{"compound": "InBPAs", "space_group": "P3m1, #156", "system": "-0.8% equibiaxial strain in (10-10)", "method": "DFT-r2SCAN", "remark": "doubtful: so small a gap may close between the k-points", "theoretical band gap [eV]": 0.0}
{"compound": "BiCuSeO", "space_group": "P4/nmm, #129", "method": "revPBE+D3(BJ)", "theoretical band gap [eV]": 0.3, "lab value": "band gap = 0.8 eV (ZrCuSiAs type)"}
{"compound": "LiNbO3-type zinc metatitanate", "space_group": "R3c, #161", "method": "GW (G0W0 from PBE)", "theoretical band gap [eV]": 4.7, "lab value": "ZnTiO3 (R-3): band gap = 3.1 eV"}
{"compound": "Cs2Sn4Cl5Br5", "space_group": "Cm, #8", "system": "+2.4% axial strain along [100] at fixed cross-section", "method": "HSE06@PBE", "theoretical band gap [eV]": 3.9}
{"compound": "scandium phosphide (ScP)", "space_group": "Fm-3m, #225", "system": "at the lattice parameters of PrP", "method": "DFT-PBE", "theoretical band gap [eV]": 0.0}
{"compound": "rock-salt thallium iodide", "system": "+1% biaxial strain parallel to (001), zero out-of-plane strain", "method": "HSE06@PBE", "theoretical band gap [eV]": 2.8, "lab value": "unstrained TlI (Cmcm): band gap = 2.79 eV"}
{"compound": "BaBiO2Br", "space_group": "I4mm, #107", "method": "DFT-PBEsol", "theoretical band gap [eV]": 1.7}
{"compound": "HfSiC2", "space_group": "P3m1, #156", "system": "P3m1 ordering, 38% unlike pairs", "method": "TASK", "theoretical band gap [eV]": 1.2}